Simulation summary

Task: estimate the ωB97M-V//r²SCAN+rVV10 result for WF6 adsorbed on the hydroxylated monoclinic HfO2 (001) surface (7.6 bridging OH/nm²) (adsorbed as the whole molecule, 0.95 per square nanometre) (remark: not checked against measurements).
Answer: adsorption energy (negative if bound) -1.65 eV

Task: estimate the rev-vdW-DF2 result for the elementary step CHOH* + * → CH* + OH* on Rh(211).
Answer: C-O distance in the transition state (breaking bond) 1.81 Å, magnitude of the transition state's imaginary frequency (rigid slab) 410 cm-1, net Bader charge on the adsorbate in the transition state -0.45 e and zero-point correction to the forward barrier -0.06 eV

Task: estimate the DFT (r2SCAN) result for calcium on a lattice site (CaGe) in diamond-cubic germanium (-2 charge state, Ca relaxes to an interstitial-like position next to the vacated site).
Answer: distance from Ca to Ge (the 3 nearest Ge among the neighbors of Ca and of its starting site) 2.85 Å, stretching force constant between Ca and Ge (the 3 nearest Ge among the neighbors of Ca and of its starting site) 4.1 eV/Å², distance from Ca to Ge (the 4th nearest Ge among the neighbors of Ca and of its starting site) 2.91 Å and stretching force constant between Ca and Ge (the 4th nearest Ge among the neighbors of Ca and of its starting site) 3.7 eV/Å²

Task: estimate the ωB97X-D3(BJ) result for gaseous SiH2F2⁻ (doublet, anion of: difluorosilane) (remark: the ion is at best metastable).
Answer: Si-H distance (center to ligand) 1.509 Å, Si-F distance (center to ligand) 1.731 Å, F-Si-F angle 166 degrees, F-Si-H angle 94 degrees and H-Si-H angle 110 degrees

Q: What does hybrid DFT (HSE06) give for polar orthorhombic HfO2 (space group 29) with cation-site Bi at 6.25% and compensating O vacancies on 1.56% of the O sublattice (cell and ions relaxed to zero stress, single Hf30Bi2O63 SQS cell, single-domain state, 1 along the long axis, 3 along P measured from the fluorite phase) (remark: not checked against measurements)?
A: The elastic constant C11 is 336 GPa, the elastic constant C22 is 383 GPa, the elastic constant C33 is 385 GPa, the elastic constant C23 is 125 GPa, the elastic constant C13 is 96 GPa and the elastic constant C12 is 128 GPa.

Task: estimate the B2GP-PLYP-D3(BJ)//ωB97X-D3(BJ) result for the gas-phase dissociative electron attachment e⁻ + RuCpH → RuCp + H⁻ (remark: not checked against measurements).
Answer: thermochemical threshold energy at 0 K 2.66 eV

Task: estimate the ωB97M(2) with measured sublimation enthalpies and rev-vdW-DF2's formation energy of the solid result for the reaction Mo(N(CH3)2)4(g) + 8 SiHCl3(g) → MoSi2(s) + 6 SiCl4(g) + 4 CH3NCH2(g) + 6 H2(g) (remark: the same calculation in ωB97M-V missed its lab check).
Answer: reaction enthalpy at 298 K 0.82 eV

Q: What does rev-vdW-DF2 give for an ordered monolayer of the aminosilane C16H21NSi (O-H* + R-SiMe2(NMe2) → O-SiMe2R* + HNMe2, R = biphenyl-4-yl) on α-quartz SiO2(0001) with 9.7 geminal silanols per nm² (2.44 molecules per nm², 2 per cell) (remark: this kind of calculation missed its lab check; includes a rearrangement of the surface)?
A: The monolayer thickness (from the uncoated surface's top atom to the molecules', not counting H) is 7.2 Å.

Q: What does HSE06//r²SCAN+rVV10 give for the 2×1-reconstructed Si0.5Ge0.5(100) surface, one Cl per dimer atom, after 3.3 Cl per square nanometre are replaced by F (1.23 nm² supercell) (remark: one random arrangement of the alloy; r2SCAN+rVV10 missed its lab check on level shifts)?
A: The shift of the vacuum level from the unmodified surface (against the potential deep in the slab) is 0.31 eV.

Task: estimate the CCSD(T)//ωB97X-D3(BJ) result for the gas-phase dissociative ionization e⁻ + HfCl(NMe2) → HfCl + NMe2⁺ + 2 e⁻ (remark: not checked against measurements; the spin-orbit correction may lower a closed shell slightly too much; a ground state's spin is unsure; the ion is taken intact, though it has a lower isomer).
Answer: thermochemical threshold energy at 0 K 13.12 eV

Q: What does HSE06-D3(BJ)//r²SCAN+rVV10 give for the reaction GaCH3(g) + NH2* → NH(GaH(CH3))* (insertion in a surface bond) at a surface Al atom on H/AlN(0001), with the reaction site excluded from the H coverage (three out of four top-layer atoms carry H, as does an Al next to the site, 1.00 nm² simulation cell) (remark: not checked against measurements; a higher saddle may lie on the way; an electron probably moves on adsorption; the surface has already gained unpaired spins; the surface rearranged as it relaxed)?
A: The activation barrier (from the adsorbed state) is 1.10 eV.

Task: estimate the hybrid DFT (HSE06) result for wurtzite GaN with Sc on 41.7% of the cation sites, with the dopants confined to every second basal plane (stress-free, Ga28Sc20N48 cell, single domain) (remark: not checked against measurements).
Answer: piezoelectric constant e33 1.40 C/m², piezoelectric constant e31 -0.39 C/m², piezoelectric constant e15 -0.29 C/m² and piezoelectric constant e31,f of a clamped film -1.09 C/m²

Q: What does r²SCAN-D4//ωB97X-D3(BJ) give for bond scission in a free SeCl(SH) molecule to form SeCl and SH (remark: not checked against measurements)?
A: The bond dissociation energy at 0 K is 2.41 eV.

Task: estimate the collision-limit rate theory on r²SCAN-D4//ωB97X-D3(BJ) result for ScCl3 + H2O2 → Sc(OOH)Cl2 + HCl (gas-phase protonolysis) (remark: the same calculation in ωB97M-V missed its lab check on rates; no saddle was found, and the real rate may be far lower).
Answer: log10 of an upper bound on the rate constant in cm³ molecule⁻¹ s⁻¹ (100 °C, high-pressure limit) -9.4, log10 of an upper bound on the rate constant in cm³ molecule⁻¹ s⁻¹ (200 °C, high-pressure limit) -9.3, log10 of an upper bound on the rate constant in cm³ molecule⁻¹ s⁻¹ (300 °C, high-pressure limit) -9.3 and log10 of an upper bound on the rate constant in cm³ molecule⁻¹ s⁻¹ (400 °C, high-pressure limit) -9.3

Q: What does PBE0-D3(BJ) on r²SCAN+rVV10 geometries give for the reaction Zr-O + HF → Zr-F + H-O of one molecule with one Zr-O bond in amorphous phase of Zr2Al2O7 (attack at Zr in 8-fold O coordination, breaking a typical 2.28 Å bond to O, which has 2 Al and 2 Zr nearest neighbors and bond angles of 99°, 102° and 135° with that bond) (remark: a learned potential made the glass)?
A: The calculated gap of the cell at Γ (before the molecule comes) is 5.81 eV.

Task: estimate the DFT (r2SCAN) result for O at the Ru(0001)/β-Si3N4(0001) coincidence interface (one solute per 1.58 nm² of interface, lattice-matched at 25:3 surface cells with a 30° twist, mismatch strain of 2.6% and 2.6% taken up by Si3N4) (remark: not checked against measurements; an idealized interface, with no sites tried inside the Si3N4; includes a transfer of charge that parted faces wouldn't have).
Answer: free-surface segregation energy from an interstitial site in bulk Ru (negative if bound) (solute on the Si3N4 fracture surface) -2.00 eV

Q: What does DD-r²SCAN give for the vacancy–vacancy complex (VO–VGa) in IGZO (InGaZnO4) (No. 10) (cations ordered, energetically most favourable configuration at each charge) (remark: not checked against measurements)?
A: The relaxation volume (charge 0) is 4.0 Å³.

Q: What does rev-vdW-DF2 give for dissociation of adsorbed HCl into Cl* and H* on Ru(0001) at a Cl precoverage of 7.9 nm⁻² (supercell area of 1.02 nm²)?
A: The Cl-H distance in the transition state (breaking bond) is 1.47 Å, the magnitude of the transition state's imaginary frequency (rigid slab) is 420 cm-1, the net Bader charge on the adsorbate in the transition state is -0.11 e and the zero-point correction to the forward barrier is -0.10 eV.

Task: estimate the rev-vdW-DF2 with HSE06 band edges result for substitutional manganese on the aluminum site (MnAl) in zinc blende aluminum antimonide (Δμ_i = 0 for all elements, relative to the elemental phases) (remark: not checked against measurements).
Answer: formation energy with Fermi level in mid gap 1.21 eV and most stable charge with Fermi level in mid gap -1 e

Task: estimate the hybrid DFT (HSE06) result for V_In near the interface of an amorphous Al2O3 layer on bixbyite In2O3(001) (3.7 Å away from interface 1, within the bixbyite In2O3) (remark: one site in one model; this method missed its lab check).
Answer: transition level above valence band of bixbyite In2O3 (+1/0) 0.85 eV, transition level above valence band of bixbyite In2O3 (0/-2) 1.86 eV and transition level above valence band of bixbyite In2O3 (0/-3) 1.82 eV

Q: What does DFT (r2SCAN) give for F trapped at a vacancy of Al in Ru-Al compound Ru2Al3 (No. 139) (energetically preferred Al site, 4 Al and 1 Ru around F, vacancy creation energy counted, F supplied by HF giving off H2, removed Al transferred to its elemental reservoir) (remark: not checked against measurements)?
A: The solution energy (without zero-point energy) is 4.08 eV and the solution energy (with zero-point energy) is 4.01 eV.

Task: estimate the r²SCAN+rVV10 result for zinc blende GaN with Zn on 2.08% of the cation sites and O on 2.08% of the anion sites (stress-free, one quasi-random Ga47ZnN47O cell).
Answer: effective coordination number of O 3.8 and mean bond length of O 1.994 Å

Q: What does DFT (PBEsol) give for ZrO2 in the monoclinic P21/c phase with cation-site fractions of 6.25% La and 6.25% Y and a compensating O-site vacancy fraction of 3.12% (0 GPa, Zr28La2Y2O62 quasirandom supercell, single configuration) (remark: not checked against measurements)?
A: The shortest edge of the pseudocubic cell is 5.179 Å, the middle edge of the pseudocubic cell is 5.239 Å and the longest edge of the pseudocubic cell is 5.317 Å.

Task: estimate the r²SCAN-D4//PBE0-D3(BJ) result for the gas-phase reaction BH3(NCMe) → BH3 + MeCN (NCMe: acetonitrile) (remark: this method missed its lab check).
Answer: bond dissociation enthalpy at 298 K 108.4 kJ/mol

Task: estimate the r²SCAN+rVV10 result for Zn/Ti co-substituted wurtzite GaN with cation-site fractions of 8.33% Zn and 8.33% Ti ((0001) film, -2% biaxial strain, one Ga40Zn4Ti4N48 SQS, single-domain).
Answer: clamped-ion piezoelectric constant e33 -1.03 C/m², internal-strain part of the piezoelectric constant e33 1.63 C/m² and clamped-ion elastic constant C33 475 GPa

Task: estimate the HSE06 on r²SCAN geometries result for a Ga atom (bonded to 4 O; 3.15 Å from the defect) at interstitial H (charge +1; as a hydroxyl; nearest metals Ga at 2.4 Å, Ga at 2.5 Å, In at 2.6 Å, In at 2.9 Å and In at 3.1 Å) in amorphous In-Ga-O with In:Ga = 1:2 (remark: such values missed their lab check; a learned potential made the glass).
Answer: quadrupole coupling C_Q of ⁷¹Ga 21.5 MHz

Q: What does BEEF-vdW + harmonic transition-state theory on rescaled rev-vdW-DF2 geometries and vibrations give for O in-diffusion at Al/Ir-terminated IrAl(110) (O coverage 2.0 atoms/nm², from the most stable surface site to the most stable subsurface site up to 2.15 Å deep) (remark: not checked against measurements)?
A: The log10 of the rate constant in s⁻¹ (200 °C) is -25.8, the log10 of the rate constant in s⁻¹ (300 °C) is -19.0 and the log10 of the rate constant in s⁻¹ (400 °C) is -14.2.

Q: What does hybrid DFT (HSE06) give for the vacancy–nitrogen complex (VO–NO) in β-gallium(III) oxide (No. 12) (charge 0, spin 1/2, on the O site with 3 Ga at a mean 1.91 Å and the O site with 4 Ga at a mean 2.01 Å, about Cs symmetry, nucleus: O with 3 Ga at 1.84 to 1.94 Å, 3.48 Å from the atom with the most spin, mean of 2 alike) (remark: this charge is never the stable one)?
A: The net p spin on the atom (in its PAW sphere) is 0.005 electrons.

Task: estimate the PBE0-D3(BJ)//ωB97X-D3(BJ) result for the gas-phase dissociation RuCpCl(CO) → RuCpCl + CO (remark: not checked against measurements).
Answer: bond dissociation energy at 0 K 1.66 eV

Task: estimate the transition-state theory on r²SCAN+rVV10 result for the reaction HfCp(NMe2)3 → C11H22HfN3* + H* (by C-H scission; HfCp(NMe2)3 = (cyclopentadienyl)tris(dimethylamido)hafnium) on clean Mo(110) (10 Pa gas pressure, 1.12 nm² cell) (remark: this method missed its lab check on sticking probabilities; crowded by its periodic images).
Answer: Arrhenius activation energy of the reaction from the adsorbed state (250 °C) 0.31 eV, log10 of the prefactor of the reaction from the adsorbed state in s⁻¹ (250 °C) 13.0, log10 of the rate constant of the reaction from the adsorbed state in s⁻¹ (250 °C) 9.9, log10 of the reverse rate constant in s⁻¹ (250 °C) 1.6 and log10 of the reaction probability per collision (250 °C) 0.0

Task: estimate the optB88-vdW//rev-vdW-DF2 result for the reaction Ti(N(CH3)2)(NH2)* → Ti(N(CH3)2)* + NH2* on N/Ti-terminated TiN(100) (remark: the same calculation in rev-vdW-DF2 missed its lab check; the saddle has no imaginary mode on a rigid slab).
Answer: activation barrier from the adsorbed reactant 2.06 eV

Q: What does optB86b-vdW give for a bilayer of α-In2Se3 (fourfold side down) sliding from AbBcA BaAcB to AbBcA CbBaC stacking (sites lettered from the bottom, anions in capitals) (remark: not checked against measurements; rough, as the gap is nearly or fully closed; a layer's own planes slip at some shifts, so it may keep its form only by symmetry; sensitive to the choice of valence shells; a change to the β form may be easier than sliding)?
A: The sliding barrier (out of AbBcA CbBaC stacking) is 23.00 meV per unit cell, the sliding barrier per area (out of AbBcA CbBaC stacking) is 1.622 meV/Å² and the sliding barrier (out of AbBcA BaAcB stacking) is 21.76 meV per unit cell.